First-principles data

MgGa2Se4 [Fd-3m] | PBEsol | B0 63 GPa